{"compound": "BiNaS2", "space_group": "Cm", "method": "mBEEF", "remark": "doubtful: it includes the strain energy of another functional's geometry", "relative energy vs. the R3m ordering with 40% heteroatomic pairs [meV/atom]": 70.86}
{"compound": "Ge2SeTe", "space_group": "Pm", "method": "rev-vdW-DF2", "relative energy vs. the R3m ordering with 40% heteroatomic pairs [meV/atom]": 2.633}
{"compound": "BaLa2N2O2Sr", "space_group": "R3m", "system": "R3m order with 10% unlike pairs", "method": "GGA-PBEsol", "relative energy vs. the R3m ordering with 40% heteroatomic pairs [meV/atom]": 39.34}
{"compound": "Cd2MgTe4Zn", "space_group": "R3m", "system": "R3m order with 10% unlike pairs", "method": "PET-OMat-S (machine-learned potential)", "relative energy vs. the R3m ordering with 40% heteroatomic pairs [meV/atom]": 1.059}